crystal	symmetry	method	mean distance from Br to its 2 nearest neighbours [Å]
CsLiTeBr$_5$Cl	#1	r2SCAN	2.743